We ran RPBE//r2SCAN+rVV10 on the reaction Pd* + 2 Cl* + C2H6(g) → Pd vacancy + PdCl(C2H5)(g) + HCl(g) at a top Pd atom (originally bonded to 4 Cl) on (110)-oriented α-PdCl2 (1.55 nm² cell) (remark: r2SCAN+rVV10 missed its lab check on which materials etch) and found that its overall reaction energy per atom removed is 2.43 eV.